Computed values

Formula	Symmetry	Case	Theory	Remark	Result
an extra Hf atom in amorphous Ni60Nb40	-	relaxed from the largest voids, mean over sites	RPBE on r²SCAN geometries	the same calculation in r2SCAN missed its lab check; a learned potential made the glass; single hops understate the barrier to diffusion	energy barrier of the most facile single hop 1.77 eV
AlN(0001) with three of every four top Al atoms bonded to NH2 and the fourth to NH3	-	one impact of a neutral 25 eV Ar atom, normal incidence, trajectory passing 0.88 Å from a H atom 0.5 Å above the top and 0.77 Å from a H atom 0.3 Å above the top, slab at 0 K, depth measured down from the host's highest atom, negative above it	r²SCAN molecular dynamics	the total energy wasn't well conserved; one trajectory, not a mean	projectile kinetic energy at 110.2 fs 0.75 eV; projectile kinetic energy at 138.3 fs 1.40 eV; projectile kinetic energy at 159.3 fs 2.18 eV; projectile kinetic energy at 177.6 fs 2.60 eV; projectile kinetic energy at 195.2 fs 2.64 eV
beta-silicon nitride	P6_3/m, No. 176	carbon on the silicon site paired with germanium on the silicon site, charge -1, spin 1/2, about C1 symmetry, nucleus: Si with 4 N at 1.72 to 1.75 Å, 2.75 Å from the atom with the most spin	HSE06	-	Voronoi spin population of the atom 0.012 electrons; s-projected spin magnetization within the atom's PAW sphere 0.005 electrons; l = 1 component of the spin population in the atom's PAW sphere 0.005 electrons; integrated d spin density inside the atomic PAW sphere 0.002 electrons
near-interface V_Ga, fully strained (pseudomorphic) Al0.5Ga0.5N on GaN(0001)	-	3.6 Å into the GaN from interface 1 (Ga-face (0001) GaN against Al0.5Ga0.5N), site bonded to 4 N	HISS	one site in one model; the defect moves or rebonds away from this site; includes a wider rearrangement of the stack; the same calculation in HSE06 missed its lab check	defect transition level (+4/+3) above EV of GaN 0.55 eV
periclase (magnesium oxide)	-	chromium on the magnesium site, neutral defect with 4 unpaired electrons, concentration 1 × 10²⁰ cm⁻³	PBEsol (partly with r²SCAN force constants) + T-matrix and Boltzmann transport	the same calculation in r2SCAN missed its lab check; leaves out scattering by the defect's spin or reorientation; sensitive to a small gap between the defect's levels	mode-averaged phonon-defect scattering rate at ν = 2 THz 0.97 ns⁻¹; mode-averaged phonon-defect scattering rate at ν = 3 THz 5.2 ns⁻¹; mode-averaged phonon-defect scattering rate at ν = 4 THz 19 ns⁻¹; mode-averaged phonon-defect scattering rate at ν = 6 THz 150 ns⁻¹; mode-averaged phonon-defect scattering rate at ν = 8 THz 64 ns⁻¹; mode-averaged phonon-defect scattering rate at ν = 12 THz 77 ns⁻¹
platinum dialuminide (PtAl2)	Fm-3m, No. 225	atomic site-swapping disorder, chemical long-range order 0.00 on a scale from 0 for random to 1 for ordered	PBEsol	the lattice partly rebuilt itself on relaxing; a cell changed shape, which a film might not allow	d_min(Pt–Pt) 2.71 Å; shortest Pt–Al distance 2.38 Å; d_min(Al–Al) 2.53 Å
clean In0.5Ga0.5As(110) slab	-	etch step *GaBr2 + Br2(g) → *GaBr2-Br + Br (on 1 As), where Br is shared with In (Br2 splitting its Br-Br bond; once the site has reacted with 2 Br2), lateral cell area of 1.46 nm²	HSE06-D3(BJ)//r²SCAN+rVV10	not checked against measurements; a barrierless path may exist; a higher saddle may lie on the way; a lower path may exist; the alloy is an ordered stand-in; the reference surface relaxed to a lower form; the saddle covers only a later part of the step	transition-state energy relative to the initial state of the path 0.73 eV; ETS − E_separated reactants -2.31 eV
gas-phase proton-transfer reaction HfF4 + HBr → HfBrF3 + HF	-	-	transition-state theory with Eckart tunneling on PBE0-D3(BJ)//ωB97X-D3(BJ)	the same calculation in ωB97M-V missed its lab check on rates	log10 k at 100 °C (high-pressure limit, k in cm³ molecule⁻¹ s⁻¹) -14.2; log10 k at 200 °C (high-pressure limit, k in cm³ molecule⁻¹ s⁻¹) -13.9; log10 k at 300 °C (high-pressure limit, k in cm³ molecule⁻¹ s⁻¹) -13.6; log10 k at 400 °C (high-pressure limit, k in cm³ molecule⁻¹ s⁻¹) -13.5
3C-SiC	F-43m	Au on Si's site, 3C polytype, charge +1, spin 1, about C1 symmetry, nucleus: C with 4 Si at 1.88 to 1.89 Å, 6.38 Å from the atom with the most spin	r²SCAN on HSE06 geometries	the ground state is unsure	Voronoi spin population of the atom 0.031 electrons
the transition state of the gas-phase oxidative addition RhCl(CO)2 + PH3 → RhH(PH2)Cl(CO)2	-	singlet path	ωB97X-D3(BJ)	-	length of the P-H bond being cleaved 2.17 Å; MBO of the breaking P–H bond 0.22; Rh-P distance (forming bond) 2.30 Å; Mayer bond order of the forming Rh-P bond 0.92; Rh-H distance (forming bond) 1.53 Å; Mayer bond order of the forming Rh-H bond 0.78
ZnO (wurtzite), Cd content 8.33% of cation sites	-	(0001) layer biaxially strained by -1%, one quasi-random Zn44Cd4O48 structure, one polar domain	PBEsol	the same calculation in r2SCAN+rVV10 missed its lab check; the gap is narrow, which makes responses unsure	effective thin-film piezoelectric coefficient d33,f (substrate-clamped, along the surface normal) 5.20 pm/V
amorphous In-Ga-Zn oxide (In:Ga:Zn = 2:1:3)	-	Zn atom (bonded to 4 O; 3.49 Å from the defect) at interstitial H (charge -1; as H on metal; nearest metals In at 1.8 Å, Ga at 1.9 Å, Zn at 2.5 Å, Zn at 3.2 Å and In at 3.3 Å)	LAK on r²SCAN geometries	such values missed their lab check; a learned potential made the glass; usually not the lowest form at this charge; includes a lasting rearrangement of the glass	zinc-67 quadrupolar coupling C_Q -19.3 MHz